DFT results

Crystal & Space group & Method & Remark & Energy of mixing from TaPtSi and TaNiSi in the F-43m structure [meV/atom] \\
\hline
Pt$_3$NiTa$_4$Si$_4$ & P-43m & r²SCAN & doubtful: the cell and its end members may not have kept one structure & -27.66 \\